First-principles data

Formula; Space group; Method; Result
MgCd3S2Se2; R3m; PBEsol; formation energy from the elements -0.76 eV/atom
Sc2GeS4; C2/m; r2SCAN; calculated electronic band gap 0.76 eV
CoMnNi4; Pm; PBEsol; magnetic moment per atom 1.12 Bohr magnetons per atom
BaZnGa2Cd; I-4m2; SOGGA; atomic volume 22.5 Å3/atom